DFT results

NaLiSrBr4 in Cm, external pressure of 4 GPa; PET-OMAD-S (machine-learned potential); atomic volume 25.1 A^3/atom
MgHg2S3 in Immm, on the lattice of MgCd2S3; r2SCAN; mean NN distance 2.648 Å; average distance from the Hg site to its 6 nearest neighbors 2.722 Å